DFT results

With HSE06, we obtain for MnIrCl₆ in Fm-3m, #225 a calculated band gap of 0.00 eV.
Calculations on MgHfN₂ in R-3m, #166 with evGW0 yield a calculated band gap of 2.45 eV.
With G0W0 from HSE06 with spin-orbit coupling, we obtain for In₃GaN₄ in Cm, #8 (start: HSE06) a calculated band gap of 1.31 eV.
With r²SCAN+rVV10, we obtain for SrSn3Te4 in R-3m a calculated band gap of 0.60 eV.